Calculated properties

AM05 predicts that antifluorite K2ReCl6 (space group Fm-3m) (remark: not the ground state) has a magnetization M of 0.33 μ_B/atom.
PBE gives the (100) surface of FeCoPd (space group I4mm) (5.8 Å film) a magnetization M of 1.76 μ_B/atom.
PBEsol gives Na3MnCPO7 (space group P21/m) a magnetization M of 0.38 μ_B/atom.
PBE gives the (001) surface plane of orthorhombic Pd2Ni3 (space group Immm) (20.3 Å thick film) a magnetization M of 0.57 μ_B/atom.
MS2 predicts that Ti5NiBPb2 (space group Amm2) has a magnetization M of 0.31 μ_B/atom.
RPBE predicts that the (10-11) surface plane of rhombohedral Ni2Cu3 (space group R-3m) (8.7 Å thick film) has a magnetization M of 0.14 μ_B/atom.
PBEsol gives orthorhombic Mn2S3O (space group Pmn21) (remark: not the ground state) a magnetization M of 0.94 μ_B/atom.
PW91 predicts that a (001) film of FeB (about 7 Å thick, with Ga for the outermost B) has a magnetization M of 0.69 μ_B/atom.
revTPSS predicts that hexagonal Mn3Fe3Sb2P (space group P-6) has a magnetization M of 1.53 μ_B/atom.
RPBE predicts that the (11-20) surface plane of rhombohedral NaFeO2 (space group R-3m) (7.1 Å thick film) has a magnetization M of 0.58 μ_B/atom.
LDA predicts that a sheet of 2H-VTe2 (2 ML) has a magnetization M of 0.29 μ_B/atom.
PBEsol predicts that cubic NiO (space group Fm-3m) (remark: not the ground state; doubtful) has a magnetization M of 0.61 μ_B/atom.
PBE predicts that a (110) film of NiZn (t ≈ 8 Å, outermost Zn atoms replaced with Fe) has a magnetization M of 0.97 μ_B/atom.
PBEsol gives CaMg9FeCo (space group P-6m2) a magnetization M of 0.18 μ_B/atom.
r²SCAN gives tetragonal MnZnS2 (space group P4/mmm) a magnetization M of 1.23 μ_B/atom.
PBE gives the (100) surface of CaMnBi2 (space group P4/nmm) (9.1 Å film) (remark: not the ground state) a magnetization M of 0.80 μ_B/atom.